First-principles data

Q: What does DLPNO-CCSD(T)/CBS//B3LYP-D4 plus ωB97M-V/SMD solvation give for the aqueous cleavage of the Si-O bond of Si(OH)2-O in the ring Si(OH)2O(SiH2O) (a cluster model of strained SiO2) by acid hydrolysis with H3O⁺ (plus 3 explicit H2O, etchant conc. 1 M, proceeding associatively) (remark: this method missed its lab check; probably too high, as the hydronium must stay beside the bond)?
A: The Gibbs free energy change from the separated reactants to the product complex at 25 °C is -60.4 kJ mol⁻¹.

Q: What does ωB97M-V/SMD//B3LYP-D4 give for the aqueous oxidation of the Ge-Ge bond of Ge(GeH3)(OH)2-GeH3 (a cluster model of germanium) by ClO⁻ (3 further explicit waters, etchant at 1 mol/L, multistep oxidation) (remark: this method missed its lab check)?
A: The Eel(reactant complex) − Eel(separated reactants) is -51.0 kJ mol⁻¹, the electronic energy ΔE of the first TS (formation of the germanium-oxygen bond) with the isolated reactants as zero is -34.3 kJ mol⁻¹, the ΔE_elec of the intermediate (adduct) vs. separated reactants is -43.3 kJ mol⁻¹, the electronic energy of the second transition state relative to the separated reactants (Ge-O forms, Ge-Ge breaks and O-Cl breaks) is 8.3 kJ/mol and the ΔEel(separated reactants → product complex) is -429.0 kJ mol⁻¹.

Q: What does LAK on r2SCAN geometries give for a Ga atom (bonded to 4 O; 3.86 Å from the defect) at interstitial H (charge -1; as H on metal; nearest metals Zn at 1.6 Å, Zn at 1.7 Å, Zn at 3.0 Å, Ga at 3.1 Å and Zn at 3.2 Å) in InGaZnO4 with an amorphous structure (remark: such values missed their lab check; a learned potential made the glass; usually not the lowest form at this charge)?
A: The ⁷¹Ga quadrupole coupling constant (C_Q) is -7.3 MHz.

Task: estimate the LAK on r2SCAN geometries result for an In atom (neighbours O at 2.03, 2.09, 2.10, 2.15 and 2.24 Å; nearest metal In at 3.21 Å; 5.12 Å from the defect) at an O vacancy (charge +1; the missing O was bonded to 4 In; nearest metals In at 2.0 Å, In at 2.3 Å, In at 2.6 Å, In at 3.4 Å and In at 3.9 Å) in amorphous In-Ga mixed oxide with a molar In-to-Ga ratio of 3:1 (remark: not checked against measurements; a learned potential made the glass; it may ionize in a larger cell; the isotropic part lacks core polarization; this form is never the stable one in HSE06).
Answer: ¹¹⁵In isotropic hyperfine coupling constant 92.0 MHz, principal ¹¹⁵In hyperfine coupling constant of least magnitude 90.0 MHz, ¹¹⁵In HFCC (intermediate-magnitude principal component) 90.0 MHz and principal hyperfine parameter Aii of ¹¹⁵In (largest in magnitude) 98.0 MHz

Task: estimate the r2SCAN-D4/SMD//B3LYP-D4 result for water-induced Si–Si bond scission in the SiH2(OH)-SiH2SiH3 cluster model of silicon in aqueous solution (3 additional explicit water molecules, pure water, direct pathway without an adduct) (remark: this method missed its lab check; the change with temperature is unreliable).
Answer: log10(k_Eyring/s⁻¹) per bond at 80 °C in pure water -1.6 and log10(k_Eyring/s⁻¹) per bond at 160 °C in pure water -0.4

Task: estimate the r2SCAN with HSE06 band edges + a hydrogenic model with r2SCAN's band mass result for a Sb-for-Ti substitution in anatase (TiO2) (under the most favourable growth conditions for the dopant, Δμ_Sb = -0.57 eV and Δμ_Ti = -6.08 eV relative to the elemental phases) (remark: not checked against measurements).
Answer: formation energy at the VBM for charge state 0 0.96 eV

Task: estimate the RPBE//r2SCAN+rVV10 result for the reaction Si3H8(g) → Si2H5* + SiH3* (dissociative adsorption) at two bonded surface atoms (bare Ge and bare Ge) on Ge(110) surface with its remaining dangling bonds terminated by H (surface cell area 1.36 nm²) (remark: not checked against measurements).
Answer: precursor-state adsorption energy before reaction (negative = bound) 0.32 eV and E_rxn (product vs. separated reactants) -0.59 eV

Task: estimate the r2SCAN-D4//ωB97X-D3(BJ) result for dissociative electron attachment to gas-phase Nb(SiH3)Cl4 yielding Cl⁻ and Nb(SiH3)Cl3 (remark: not checked against measurements).
Answer: minimum energy thermochemically required for the reaction at 0 K -0.08 eV